We ran GGA-PBE on a (11-20) slab of PdCoOSe (R3m) (d_slab = 6.3 Å) and found that its DOS within ~0.2 eV of EF is 0.608 states/eV per atom.
We ran r2SCAN+rVV10 on ZrMoS4 (P-6m2) and found that its DOS within ~0.4 eV of EF is 0.155 states/eV per atom.
We ran PET-OMat-S (machine-learned potential) on the (0001) surface of hcp Hf (P63/mmc) (7.6 Å film) and found that its γ_surf is 1.8 J/m^2.
We ran GGA-PBE on Cl substituting for S (site 1 of 5) in Zn6S5Se (P3m1) (5% Cl substitution) and found that its lattice parameter a is 3.908 Å, its c-axis lattice parameter is 19.12 Å, its average of the 4 shortest interatomic distances from the doping site is 2.597 Å and its volume change per atom is 1.656 %.